Calculated properties

At the r²SCAN level, an O atom (bonded to 3 In and 1 Ga; 3.56 Å from the defect) at interstitial H (charge +1; as a hydroxyl; nearest metals In at 2.8 Å, In at 2.8 Å, Ga at 2.8 Å, In at 2.9 Å and Ga at 2.9 Å) in a-InGaZnO$_{4}$ at a low density of 4.75 g/cm³ (remark: not checked against measurements; a learned potential made the glass; without the cell's charged background, about 0.2 eV higher per unit of positive charge; with the core hole its sign may differ) shows an initial-state O 1s binding energy relative to the average for oxygen in the defect-free film of -0.04 eV and an initial-state contribution to the O 1s binding energy shift, referenced to the same atom with no defect present of 0.21 eV.